r²SCAN run on tetragonal Ta₃Mo₅ in P4̄m2 finished: a-axis length = 4.523 Å, unit-cell parameter c = 6.406 Å, calculated density = 12.96 g/cc, mean nearest-neighbour distance = 2.762 Å
r²SCAN run on hexagonal Sc₃Au₂Zn₃ in P6̄2m (remark: doubtful: the k-mesh, or the interpolation on it, may be too coarse) finished: a-axis length = 7.027 Å, unit-cell parameter c = 3.523 Å